Crystal  System  Method  Site-projected magnetic moment of the F (atomic spheres) at 6.75 fs [μ_B]  Site-projected magnetic moment of the F (atomic spheres) at 14.92 fs [μ_B]  Site-projected magnetic moment of the F (atomic spheres) at 25.41 fs [μ_B]  Site-projected magnetic moment of the F (atomic spheres) at 36.51 fs [μ_B]  Site-projected magnetic moment of the F (atomic spheres) at 52.93 fs [μ_B]
F-substituted Cl:Si(100)-(2×1) (5.1 F/nm² replacing Cl, originally one Cl per dimer atom)  recoil ejection of F from the surface, kick along the outward normal to the F atom, which has 1 F-Si bond to the surface and lies 0.42 Å below the highest atom, 1.18 nm² cell at 0 K, one trajectory after a recoil of 6.879 eV  r2SCAN molecular dynamics  0.00  0.00  0.35  0.50  0.57